DFT results

At the r2SCAN+D3(BJ) level, a neutral Te vacancy in PtSeTe (P3m1) (27-atom cell, from the pure elements) shows a formation enthalpy of 2.34 eV.
At the MS2 level, Be2GaTi3 (P-3m1, No. 164) shows a N(E) within ~0.4 eV of EF of 0.617 states/eV per atom.
At the DFT (PBE) level, the (11-20) surface of Cd3ZnSe2Te2 (P3m1) (4.4 Å film) shows an E_surf of 0.12 J m-2.
According to PBE+D3(BJ), a 2D slab of AlTe4V (P2/m, No. 10) (N = 2 layers) has a work function of 4.90 eV.
At the r2SCAN+rVV10 level, a neutral Zr vacancy (site 2 of 2) in Zr2SiGeO8 (I-4) (24-atom cell) shows a net spin magnetisation per cell of 4 μ_B and a maximum site-projected spin moment of 0.680 μ_B.
At the HSE06 hybrid DFT level, V substituting for Hf in Li6Hf2O7 (C2/c) (1 in 4) (remark: doubtful) shows a calculated largest energy gap near the Fermi level of 3.036 eV.
At the r2SCAN meta-GGA level, a (110)-cut slab of RuSc (thickness ≈ 9 Å, Nb substituted for the outermost Sc) shows a calculated Eg of 0.00 eV.
At the DFT (PBEsol) level, the (101) CoNb4Si surface (P4/mcc, No. 124) (5.8 Å thick film) shows a N(E) within ~0.2 eV of EF of 1.123 states/eV per atom.
At the r2SCAN+SOC level, a 2D slab of Ge2InS5Sb (P3m1, No. 156) (N = 2 layers) (remark: doubtful) shows an ionization potential (IP) of 5.00 eV.
At the DFT (PBE) level, the (010) surface of Pb5S3Se2 (Immm) (9.2 Å film) shows an electron affinity χ of 3.63 eV.
According to DFT (PBE), a (110) film of YScN2 (about 10 Å thick ({100} on the underlying cubic axes), with In for the outermost Y) has an ionization potential (IP) of 4.20 eV.
According to DFT-LDA, a Pt substitutional on Ir (Pt_Ir) in IrRu5 (R32, No. 155) (1-in-4 replacement) has a N(E) within ~0.4 eV of EF of 0.852 states/eV per atom.
At the DFT (PBEsol) level, a neutral O vacancy (next to 1 Ti and 2 W) in WTiO4 (Pnc2) (24-atom cell) shows an average outward displacement of the defect's nearest neighbors of -0.115 Å and a maximum host-atom displacement Δr_max of 0.299 Å.
According to DFT (PBE), the (001) rock-salt HfN surface (Fm-3m, No. 225) (9.0 Å thick film) (remark: doubtful: it includes the strain energy of another functional's geometry) has an E_surf of 1.54 J m-2.
According to rev-vdW-DF2, Se4SnV (P2/m, No. 10) has a N(E) within ~0.2 eV of EF of 0.588 states/eV per atom, a spin polarization near the Fermi level of 28.26 % and a maximum site-projected spin moment of 0.701 μ_B.
According to bond-order (force field), the (10-10) surface of wurtzite GaAs (P63mc) (7.0 Å film) has an E_surf of 0.94 J m-2. Measurements on GaAs (F-43m) find a surface energy of 0.87 J/m² ((110) face, fracture energy, fracture experiments).